First-principles data

## SrCuP (space group P63/mmc)
GGA-PBEsol results
D(E) averaged from about 0.4 eV below to about 0.4 eV above EF: 0.146 states/eV per atom

## ordered PtSi0.75Ge0.25 (space group Pm, #6)
MACE-MPA-0 (machine-learned potential) results
volume per atom: 15.6 Å^3/atom